HLE17 run on Sn₂TiO₄ (#135), Hf-for-Sn substitution (HfSn), 1 of 8 replaced finished: total magnetic moment per cell = 2 μB, max. atomic spin moment m_s = 0.520 μB
rev-vdW-DF2 run on bismuth selenide bromide, Sb-for-Se substitution (SbSe) in a sheet, 1 of 12 replaced finished: total magnetic moment per cell = 1 μB, max. atomic spin moment m_s = 0.140 μB
DFT-r2SCAN run on Sr₂CdAs₂ (#36), neutral As vacancy (VAs) (8-fold site), 30-site supercell finished: total magnetic moment per cell = 1 μB, max. atomic spin moment m_s = 0.107 μB
DFT-r2SCAN run on potassium tetrafluoridobromate(III) (#140), O-for-F substitution (OF), 1 of 16 replaced finished: total magnetic moment per cell = 1 μB, max. atomic spin moment m_s = 0.441 μB
DFT-HSE06 run on CdHg₆Te₇ (#160), neutral Hg self-interstitial (Hgᵢ), 42-site supercell (remark: doubtful) finished: total magnetic moment per cell = 0.000 μB
HLE16 run on Na3BS3 (C2/c), As substituting for S (site 2 of 2), 1 in 12 finished: total magnetic moment per cell = 1.003 μB, max. atomic spin moment m_s = 0.475 μB
DSH run on wurtzite ZnTe (P63mc), Ta substituting for Zn, 1 in 18 finished: total magnetic moment per cell = 3 μB, max. atomic spin moment m_s = 1.650 μB
BEEF-vdW run on Ga₆AlAs₅Sb₂ (#119), neutral As vacancy (VAs) (site 3 of 3), 28-site supercell (remark: doubtful) finished: total magnetic moment per cell = 0.447 μB, max. atomic spin moment m_s = 0.045 μB
r²SCAN+rVV10 run on cotunnite hafnium(IV) oxide, Mn-for-Hf substitution (MnHf), 1 of 8 replaced finished: total magnetic moment per cell = 3 μB
DFT-PBEsol run on Sr₃V₂AsO₇ (#8), long dopant–dopant distance (remark: doubtful: the moment doesn't fit the electron count, so bands are partly filled on this k-mesh) finished: total magnetic moment per cell = 1.5 μB, max. atomic spin moment m_s = 0.365 μB
DFT-r2SCAN run on SrCaSiO4 (P21/m), Al substituting for Si, 1 in 4 finished: total magnetic moment per cell = 1 μB, max. atomic spin moment m_s = 0.611 μB
DFT-r2SCAN run on Mg2GaSbN4 (Pmn21), Hg substituting for Ga, 1 in 4 finished: total magnetic moment per cell = 1 μB, max. atomic spin moment m_s = 0.457 μB
DFT (LDA) run on Na2ScCrO4 (P2/m), Sn substituting for Cr, 1 in 4 finished: total magnetic moment per cell = 8.002 μB, max. atomic spin moment m_s = 2.762 μB
DFT-r2SCAN run on LiNbO3-type ZnSnO3 (R3c), Pd substituting for Zn, 1 in 8 finished: total magnetic moment per cell = 2 μB, max. atomic spin moment m_s = 1.323 μB
TPSS run on SnSi₂Ge₃ (#186), neutral Si vacancy (VSi) (site 2 of 2), 36-site supercell (remark: doubtful) finished: total magnetic moment per cell = 0.336 μB, max. atomic spin moment m_s = 0.042 μB
r²SCAN+D3(BJ)-ATM run on WAlO4 (C2/m), Ir substituting for W, 1 in 6 finished: total magnetic moment per cell = 1 μB, max. atomic spin moment m_s = 0.471 μB